Compound	Symmetry	Case	Functional	Remark	¹⁷O A-tensor eigenvalue of smallest magnitude [MHz]	¹⁷O principal hyperfine coupling constant (middle by magnitude) [MHz]	Largest-magnitude principal value of the ¹⁷O hyperfine tensor [MHz]	Core-polarization contribution to the ¹⁷O isotropic hyperfine coupling constant [MHz]
alpha-Al2O3	R-3c	F on O's site next to Mg on Al's site, charge -1, spin 1/2, about C1 symmetry, nucleus: O with 4 Al at 1.86 to 1.99 Å, 1.9 Å from the atom with the most spin	HSE	this charge is never the stable one	-61.4	-61.5	-70.9	1.13
ordered Hf0.5Zr0.5O2	Pc	complex formed by O-site C and O-site F, polar orthorhombic phase, Hf and Zr in alternate (001) planes, charge 0, spin 1/2, on the O site with 1 Hf and 2 Zr at a mean 2.11 Å and the O site with 2 Hf and 2 Zr at a mean 2.19 Å, about C1 symmetry, nucleus: O with 2 Hf at 2.07 to 2.12 Å and 1 Zr at 2.14 Å, 4.3 Å from the atom with the most spin	HSE	this charge is never the stable one	-7.88	-7.93	-17.0	2.39
monoclinic HfO2	P2_1/c	complex formed by Hf-site Zr and N in an interstitial position, charge 0, spin 1/2, about C1 symmetry, nucleus: O with 3 Hf at 2.15 to 2.24 Å and 1 Zr at 2.27 Å, 2.76 Å from the atom with the most spin	HSE	this charge is never the stable one	-9.42	-9.47	-24.3	3.79
cubic Y2O3	-	complex formed by Y-site Al and H in an interstitial position, charge +2, spin 1/2, on the Y site with 6 O at a mean 2.28 Å, about C1 symmetry, nucleus: O with 3 Y at 2.25 to 2.35 Å, with the most spin	HSE	-	80.3	81.8	-289	105
MgO	Fm-3m	Hf on Mg's site, charge 0, spin 1, about C2h symmetry, nucleus: O with 5 Mg at 2.04 to 2.13 Å and 1 Hf at 2.19 Å, 2.19 Å from the atom with the most spin, mean of 2 alike	HSE	-	-5.02	-5.29	-15.3	1.69
beta-Ga2O3	-	Ga-site Hg, charge +1, spin 1, on the Ga site with 6 O at a mean 2.00 Å, about Cs symmetry, nucleus: O with 2 Ga at 1.86 to 1.97 Å and 1 Hg at 2.15 Å, 2.15 Å from the atom with the most spin, mean of 2 alike	HSE	-	4.49	4.96	-78.3	23.5
hafnon (HfSiO4)	-	complex formed by Hf-site La and Si-site P, charge -1, spin 1/2, about C1 symmetry, nucleus: O with 1 P at 1.61 Å and 2 Hf at 2.18 to 2.30 Å, 1.61 Å from the atom with the most spin	HSE	this charge is never the stable one	-28.9	-29.2	-49.2	4.51
monoclinic ZrO2	P21/c	Pt on Zr's site, charge +1, spin 1/2, about C1 symmetry, nucleus: O with 3 Zr at 2.03 to 2.18 Å, 3.01 Å from the atom with the most spin	HSE	-	0.33	0.52	-7.99	2.25